Simulation summary

## orthorhombic Al2Ga2N3P (space group Cmm2), (001) plane strained biaxially by +1.5%, remaining dimensions unchanged
r²SCAN results
energy relative to the unstrained cell: 6.233 meV/atom
mean in-plane stress, positive in tension: 5.095 GPa

## 3R-MoSe2, [0001] axis strained by -2.4%, remaining dimensions unchanged
rev-vdW-DF2 results
energy relative to the unstrained cell: 2.195 meV/atom
uniaxial stress, positive in tension: -1.351 GPa

## AuPS2 (space group Pm), +2% biaxial strain in the (100) plane, other dimensions held
r2SCAN+D3(BJ) results
energy relative to the unstrained cell: 7.315 meV/atom
mean in-plane stress, positive in tension: 2.562 GPa

## Sc2O2S (space group P-3m1), +3% biaxial strain in the (0001) plane, other dimensions held
WC results
energy relative to the unstrained cell: 23.79 meV/atom
mean in-plane stress, positive in tension: 8.901 GPa

## ZrSSe (space group P21/m), +1.5% biaxial strain in the (100) plane
optPBE-vdW results
energy relative to the unstrained cell: 4.414 meV/atom
mean in-plane stress, positive in tension: 1.893 GPa

## monoclinic NaK2RbBr4 (space group P2/m), (001)-plane biaxial strain: -1.5%
MACE-MPA-0 (machine-learned potential) results
energy relative to the unstrained cell: 1.239 meV/atom
mean in-plane stress, positive in tension: -0.372 GPa

## monoclinic BiYNa2Te3Se (space group Pm), (010)-plane biaxial strain: +1%
r²SCAN results
energy relative to the unstrained cell: 1.193 meV/atom
mean in-plane stress, positive in tension: 0.608 GPa

## Mg4Cd2TeSe5 (space group P1), +1% uniaxial strain along [001]
MACE-MPA-0 (machine-learned potential) results
energy relative to the unstrained cell: 0.400 meV/atom
uniaxial stress, positive in tension: 0.443 GPa